Simulation summary

formula & symmetry & case & method & remark & result \\
\hline
cassiterite (tin dioxide) & - & zinc at the tin position paired with tantalum at the tin position, charge 0, spin 1/2, about Cs symmetry, nucleus: Sn with 6 O at 2.01 to 2.08 Å, 4.7 Å from the atom with the most spin & r2SCAN on HSE06 geometries & - & integrated spin magnetization in the atom's Voronoi volume -0.001 electrons \\
4H-SiC & P63mc & vanadium (V, which isn't a vacancy) on Si's site next to interstitial H, 4H polytype, charge -2, spin 1, on the quasi-cubic site of Si, about Cs symmetry, nucleus: Si with 4 C at 1.83 to 1.93 Å and 1 H at 1.87 Å, 2.94 Å from the atom with the most spin, mean of 2 alike & r2SCAN on HSE06 geometries & - & integrated spin magnetization in the atom's Voronoi volume 0.012 electrons \\
monoclinic zirconia & - & yttrium at the zirconium position paired with carbon at the oxygen position, charge 0, spin 1/2, on the O site with 3 Zr at a mean 2.09 Å, about C1 symmetry, nucleus: C with 1 O at 1.44 Å, 2 Zr at 2.15 to 2.25 Å and 1 Y at 2.87 Å, part of the defect and with the most spin & r2SCAN on HSE06 geometries & - & integrated spin magnetization in the atom's Voronoi volume 0.696 electrons \\
rutile titanium dioxide & P42/mnm & chromium at the titanium position, charge 0, spin 1, about C2 symmetry, nucleus: Ti with 6 O at 1.90 to 2.01 Å, 2.93 Å from the atom with the most spin, mean of 2 alike & r2SCAN on HSE06 geometries & - & integrated spin magnetization in the atom's Voronoi volume 0.011 electrons \\
β-silicon nitride & P63/m & mercury at the silicon position, charge +1, spin 3/2, about C1 symmetry, nucleus: Si with 4 N at 1.71 to 1.74 Å, 1.74 Å from the atom with the most spin, the higher in isotropic coupling's size of 2 such & r2SCAN on HSE06 geometries & the ground state is unsure & integrated spin magnetization in the atom's Voronoi volume -0.002 electrons \\
diamond cubic Si & Fd-3m & Au on Si's site next to interstitial vanadium (V, which isn't a vacancy), charge +1, spin 1/2, about C2v symmetry, nucleus: Au with 4 Si at 2.40 to 2.46 Å and 1 V at 2.75 Å, part of the defect, 2.75 Å from the atom with the most spin & PBEsol on HSE06 geometries & the ground state is unsure; may be spin-contaminated & integrated spin magnetization in the atom's Voronoi volume -0.107 electrons \\
ordered Hf0.5Zr0.5O2 & Pc & vacancy on the oxygen sublattice paired with tantalum at the hafnium position, polar orthorhombic phase, Hf and Zr in alternate (001) planes, charge 0, spin 1/2, on the O site with 2 Hf and 2 Zr at a mean 2.19 Å, about C1 symmetry, nucleus: Zr with 6 O at 2.07 to 2.21 Å, 3.32 Å from the atom with the most spin & DD-PBE0 on HSE06 geometries & - & integrated spin magnetization in the atom's Voronoi volume 0.035 electrons \\
α-Al2O3 & R-3c & C on O's site next to Y on Al's site, charge +3, spin 1/2, about C1 symmetry, nucleus: Y with 9 O at 2.01 to 3.01 Å and 1 C at 2.31 Å, part of the defect, 2.31 Å from the atom with the most spin & r2SCAN on HSE06 geometries & - & integrated spin magnetization in the atom's Voronoi volume 0.037 electrons \\
wurtzite zinc oxide & P63mc & sulfur at the oxygen position paired with copper at the zinc position, charge +2, spin 1/2, about C1 symmetry, nucleus: Zn with 4 O at 1.91 to 2.03 Å and 1 Cu at 2.59 Å, 2.59 Å from the atom with the most spin & hybrid DFT (HSE06) & - & integrated spin magnetization in the atom's Voronoi volume 0.004 electrons; site-projected net spin of s character (PAW sphere) -0.002 electrons; p-orbital spin population in the atom's PAW sphere -0.002 electrons; integrated d spin density inside the atomic PAW sphere 0.007 electrons \\
m-hafnium oxide & - & tellurium at the oxygen position, charge -1, spin 1/2, on the O site with 3 Hf at a mean 2.08 Å, about C1 symmetry, nucleus: Hf with 7 O at 2.05 to 2.24 Å, 3.45 Å from the atom with the most spin & DD-PBE0 on HSE06 geometries & - & integrated spin magnetization in the atom's Voronoi volume 0.011 electrons \\
carbon & Fd-3m & ruthenium on a lattice site, charge -1, spin 1/2, about C3v symmetry, nucleus: Ru with 12 C at 1.81 to 2.58 Å, part of the defect and with the most spin & DD-PBE0 on HSE06 geometries & - & integrated spin magnetization in the atom's Voronoi volume 0.301 electrons \\
magnesium oxide & Fm-3m & vanadium at the magnesium position, charge +2, spin 1/2, about D4h symmetry, nucleus: V with 6 O at 1.90 to 1.99 Å, part of the defect and with the most spin & r2SCAN on HSE06 geometries & - & integrated spin magnetization in the atom's Voronoi volume 0.963 electrons \\